DFT results

Within r²SCAN+rVV10, a trimethylgallium molecule adsorbed on the bare (110) surface of InAs (coverage 0.64 per nm², intact) is found to have a shortest adsorbate–surface Ga–As distance of 2.65 Å and a largest change in d(Ga–C) from the free to the adsorbed molecule of 0.051 Å.